compound  symmetry  case  theory  remark  result  measured
SrPt2CuSi2  -  (10-10)-oriented film, slab thickness of about 11 Å, surface indexed in the ordered cell  HSE12  doubtful  density of states within about 0.2 eV of the Fermi energy 0.252 states/eV per atom  -
tetragonal SrCuCrAs2(100) surface  I-4m2  film 6.0 angstroms in thickness  DFT (PBEsol)  -  density of states within about 0.2 eV of the Fermi energy 0.444 states/eV per atom; degree of spin polarisation around EF 37.93 %; largest single-site spin moment (m_max) 2.892 Bohr magnetons  -
CrB-type MnB  -  Ni_Mn, 1 out of 12  hybrid DFT (HSE06)  doubtful  ΔE_sub -0.05 eV  -
hexagonal SbSeCl  P63mc  As_Se, 1 out of 18  r2SCAN+D3(BJ)  -  ΔE_sub 1.35 eV  -
rhombohedral KRbSn2S3  R-3m  -  r2SCAN0  -  calculated band gap 1.92 eV  -
orthorhombic ScWO4(010) surface  Cmmm  film 10.4 angstroms in thickness  hybrid DFT (HSE06)  doubtful: it includes the strain energy of another functional's geometry  specific surface energy 0.80 J/m²  -
In2S3  R-3c  -  DFT (PBEsol)  -  calculated direct gap Eg,dir 0.682 eV  In2S3 (β, I41/amd): smallest direct gap = 2.03 eV (300 K, optical)
Ti3Ir2CuGaAl2  Amm2  (010) surface, 18.6 Å film  HSE12s  -  calculated band gap 0.00 eV  -
monoclinic Pd4CuSn(010) surface  C2/m  film 12.9 angstroms in thickness  hybrid DFT (HSE06)  doubtful: it includes the strain energy of another functional's geometry  specific surface energy 1.33 J/m²  -
orthorhombic MgScGa(001) surface  Pnma  film 12.5 angstroms in thickness  DFT (PBEsol)  -  density of states within about 0.2 eV of the Fermi energy 0.824 states/eV per atom  -
orthorhombic BaBF5(100) surface  Pmn21  film 7.4 angstroms in thickness  DFT (PBEsol)  -  specific surface energy 0.37 J/m²  -
PdNi6  R-3m  -  DFT (PBEsol)  -  E_f 0.06 eV per atom  -